At the r2SCAN+rVV10 level, Ba2PtAgN in P4/mmm shows an absorption cross section per unit volume of a small sphere in water from 400 to 700 nm of 20 μm²/μm³ and an absorption cross section per unit volume of a small sphere in water from 700 to 1350 nm of 11 μm²/μm³.

According to r²SCAN, MgNi₆As₄ in P6̄m2, hexagonal has an absorption cross section per unit volume of a small sphere in water from 400 to 700 nm of 17 μm²/μm³ and an absorption cross section per unit volume of a small sphere in water from 700 to 1350 nm of 6.7 μm²/μm³.

At the HSE level, AgSBr₃ in P1̄, triclinic shows a calculated VBM–CBM gap of 0.00 eV.

According to r²SCAN, Mg2Sc3TiS8 in R-3m has a ΔE_hull of 23 meV/atom, a cohesive energy (E_coh) of 5.07 eV atom⁻¹ and a mass density of 2.73 g/cm³.